Calculated properties

## ALD surface step MoF6* + H* → MoF5* + HF* on Mo(110) with 10.7 nm⁻² of preadsorbed H, 1.12 nm² cell
rev-vdW-DF2 results
remark: this method missed its lab check on clean surfaces' barriers; a bond is so stretched that an adsorbate may be little more than its pieces; an adsorbed state may be short-lived; a ligand has nearly left the adsorbed molecule
E_act vs. separately adsorbed reactants: 1.24 eV

## step in which adsorbed CH3CHC(O)CHCHC and adsorbed O react to give adsorbed CH2CHC(O)CHCHC and adsorbed OH on Rh(211)
optB88-vdW//rev-vdW-DF2 results
remark: the same calculation in rev-vdW-DF2 missed its lab check
E_act vs. separately adsorbed reactants: 1.26 eV